DFT results

## amorphous InGaZnO4 (cooled at 3 K/ps), O atom (bonded to 1 In and 2 Ga; 3.12 Å from the defect) at an O vacancy (charge 0; the missing O was bonded to 1 In and 2 Ga; nearest metals Ga at 1.7 Å, In at 1.9 Å, Ga at 2.4 Å, In at 3.3 Å and Ga at 3.4 Å)
DFT (r2SCAN) results
remark: not checked against measurements; a learned potential made the glass; with the core hole its sign may differ
ΔEB(O 1s, initial state) with respect to the pristine-film O average: 0.14 eV
O 1s BE shift (initial state only, same atom, defective minus pristine): -0.16 eV